DFT results

| formula | system | theory | remark | principal ¹³C hyperfine coupling constant of smallest magnitude [MHz] | intermediate-magnitude principal value of the ¹³C hyperfine tensor [MHz] | largest-magnitude principal component of the carbon-13 HFC tensor [MHz] | core-polarization contribution to the ¹³C isotropic hyperfine coupling constant [MHz] |
|---|---|---|---|---|---|---|---|
| 4H-SiC | vanadium at the Si position next to the C self-interstitial, 4H polytype, charge +1, spin 1, on the quasi-cubic site of Si, about C3v symmetry, nucleus: C with 1 C at 1.32 Å and 3 Si at 1.92 Å, 3.07 Å from the atom with the most spin | HSE06 hybrid DFT | the ground state is unsure | -2.14 | -2.14 | -7.99 | -4.86 |
| cubic diamond (C) | substitutional W (W_{C}), charge +1, spin 1/2, about D2d symmetry, nucleus: C with 4 C at 1.53 to 1.56 Å, 2.97 Å from the atom with the most spin, mean of 4 alike | HSE06 hybrid DFT | - | -0.45 | -2.12 | -2.14 | 0.18 |